DFT results

| crystal | case | theory | remark | E_des(etch product) [eV] |
|---|---|---|---|---|
| clean monoclinic HfO2(-111) surface | reaction Hf(SCH3)4* + 4 H* (on O) → Hf vacancy holding 4 H + Hf(SCH3)4(g) at a top Hf atom (originally bonded to 6 O), cell area 1.31 nm² | rev-vdW-DF2//r2SCAN+rVV10 | not checked against measurements; a state may be metastable; the last uptake includes an O atom's return to its site | 4.40 |
| fluorinated alpha-Al2O3(0001), 15.3 F/nm² | reaction Al(C2H5)3* → Al vacancy + Al(C2H5)3(g) at a top Al atom (originally bonded to 3 O and 3 F), cell area 1.37 nm² | ωB97M-V//r2SCAN+rVV10 | not checked against measurements | 1.02 |
| ZrF4 (β polymorph), (100) surface | reaction Zr(THF)2* + 4 F* → Zr vacancy + ZrF4(THF)2(g) at a top Zr atom (originally bonded to 6 F), cell area 1.54 nm² | r2SCAN+rVV10 | not checked against measurements | 4.18 |